MgZnO₂:Ce (Pmc2₁, No. 26) with Ce substituting for 3.12% of the Mg (6.6×10²⁰ cm⁻³), ordered alloy, periodic dopants in charge state q = 0, undoped lattice parameters from r2SCAN by DFT-r2SCAN (remark: the same calculation in HSE06 missed its lab check) -> change from spin-orbit coupling in the optical effective mass (undoped host with as many electrons in rigid bands) 0.0 %
supported Ti_6 cluster on bare m-HfO₂(-111) by r²SCAN+rVV10 (remark: this method missed its lab check; reactions weren't searched for, so a lower one may exist) -> energy of a form that breaks surface bonds, relative to the lowest intact form -0.40 eV
pristine InP(110) surface, etch step CCl4(g) → CCl3 (near the surface, with no covalent bond to it) + Cl (on 1 In) (CCl4 breaking its C-Cl bond), cell area 1.47 nm² by transition-state theory on HSE06-D3(BJ)//r²SCAN+rVV10 (remark: not checked against measurements) -> log10 of the rate of crossing the barrier in s⁻¹ (from the gas at 1 Torr, per free site, 25 °C) -2.9, log10 of the rate of crossing the barrier in s⁻¹ (from the gas at 1 Torr, per free site, 250 °C) -0.6, log10 of the rate of crossing the barrier in s⁻¹ (from the gas at 1 Torr, per free site, 600 °C) 0.9, log10 of the rate constant of crossing the barrier in s⁻¹ (from the adsorbed state, 25 °C) -1.0, log10 of the rate constant of crossing the barrier in s⁻¹ (from the adsorbed state, 250 °C) 5.1, log10 of the rate constant of crossing the barrier in s⁻¹ (from the adsorbed state, 600 °C) 8.3
GeH₃–SiH₃ + H2O (aqueous Ge–Si cleavage assisted by NH₃, SiGe cluster model), 1 M etchant, +3 explicit H2O, direct reaction, no adduct formed by ωB97M-V/C-PCM//B3LYP-D4 (remark: this method missed its lab check; rough, as its top isn't a saddle; ωB97M-V's barriers for Ge and SiGe are far above those from measured etch rates) -> Gibbs energy barrier at 25 °C (largest rise from the reactants or any minimum reached first) 156.6 kJ/mol, log10 of the Eyring rate per bond in s⁻¹ (25 °C, 1 mol/L of etchant) -14.6